| Formula | Case | Theory | Remark | Result |
|---|---|---|---|---|
| InGaZnO4 (R3m) with Tl on 6.25% of the Ga sites (7.7×10²⁰ cm⁻³) | crystal with Ga and Zn in separate layers, periodic array of neutral dopants, at the undoped r2SCAN lattice, no spin-orbit coupling | TASK on r2SCAN geometries | not checked against measurements | shift of the valence band maximum on doping, referenced to the host atomic cores 0.019 eV; Bloch spectral weight of the VB edge 98 %; Tl share of the VB edge 0.1 %; ΔEC on doping (host-core aligned) -0.195 eV; spectral weight PKm(k) of the conduction band edge state 92 %; CBM weight on Tl 11 % |
| GaSb (F-43m) with Ca on 3.12% of the Ga sites (5.5×10²⁰ cm⁻³) | periodic array of neutral dopants, at the undoped r2SCAN+rVV10 lattice, site symmetry 3m, no spin-orbit coupling | LAK on r2SCAN geometries | not checked against measurements; another form is close in energy, and other methods may prefer it | shift of the valence band maximum on doping, referenced to the host atomic cores 0.133 eV; Bloch spectral weight of the VB edge 87 %; Ca share of the VB edge 0.6 %; ΔEC on doping (host-core aligned) 0.074 eV; spectral weight PKm(k) of the conduction band edge state 88 %; CBM weight on Ca 0.1 % |
| GaSb (space group F-43m) doped with 2.7×10²⁰ cm⁻³ C occupying 1.56% of the Sb sublattice | neutral dopants in a periodic supercell, lattice constants fixed at the undoped r2SCAN+rVV10 values, without SOC | r2SCAN | not checked against measurements | shift of the valence band maximum on doping, referenced to the host atomic cores 0.003 eV; Bloch spectral weight of the VB edge 98 %; C share of the VB edge 0.6 %; ΔEC on doping (host-core aligned) -0.101 eV; spectral weight PKm(k) of the conduction band edge state 92 %; CBM weight on C 2.4 % |
| InGaZnO4 (R3m) with F on 1% of the O sites (4.9×10²⁰ cm⁻³) | crystal with Ga and Zn in separate layers, periodic array of neutral dopants, site beside 1 Ga and 3 Zn, at the undoped r2SCAN lattice, site symmetry 3m, no spin-orbit coupling | TASK on r2SCAN geometries | not checked against measurements; another form is close in energy, and other methods may prefer it | shift of the valence band maximum on doping, referenced to the host atomic cores -0.033 eV; Bloch spectral weight of the VB edge 92 %; F share of the VB edge 0.1 %; ΔEC on doping (host-core aligned) -0.052 eV; spectral weight PKm(k) of the conduction band edge state 99 %; CBM weight on F 0.1 % |